Simulation summary

Cu₂ZnSiSeS₃ (#8) was studied in r²SCAN, where its Fröhlich coupling constant α for electrons equals 0.326, its E_b (electron polaron) equals 12 meV, its e⁻ polaron eff. mass equals 0.23 m0, its hole polaron coupling constant (Froehlich alpha) equals 0.658, its hole polaron binding energy equals 24 meV and its polaron-renormalised hole mass equals 0.89 m0.

Within r2SCAN+SOC, n-type conduction in Ba₂HoNbO₆ (barium holmium niobium oxide) (#225) is found to have a Seebeck coefficient at 900 K and a carrier concentration of 1e+18 cm⁻³ of -773 μV K⁻¹, a Seebeck coefficient at 900 K and a carrier concentration of 1e+19 cm⁻³ of -575 μV K⁻¹, a Seebeck coefficient at 900 K and a carrier concentration of 1e+20 cm⁻³ of -376 μV K⁻¹ and a Seebeck coefficient at 900 K and a carrier concentration of 1e+21 cm⁻³ of -180 μV K⁻¹.

N-type conduction in Cd₂OTe (#122) was studied in r2SCAN+SOC (remark: The undoped crystal's own electrons and holes change the coefficient by 10 μV/K or more up to 10¹⁸ per cm³ at 300 K, up to 10¹⁹ at 600 K and up to 10¹⁹ at 900 K, and the second set's often at heavier doping and lower temperature too. Those values hang on the gap, and on giving electrons and holes the same relaxation time. r2SCAN usually makes a gap too narrow. HSE06 gives these bands a gap of 0.41 eV), where its (PF/τ)_max (300 K) equals 0.69 ×10¹⁰ W/(m K² s), its (PF/τ)_max (600 K) equals 2.2 ×10¹⁰ W/(m K² s) and its (PF/τ)_max (900 K) equals 4.4 ×10¹⁰ W/(m K² s).

Within r²SCAN, intermetallic LaCoAl₄ (#51) is found to have a slope of ω(P) for the highest-energy phonon of 5.1 cm-1/GPa, a mode Grüneisen parameter γ(ω_max) of 1.01, a minimum phonon Gruneisen parameter with a low-frequency cutoff of 50 cm-1 of 0.88 and a B of 88 GPa.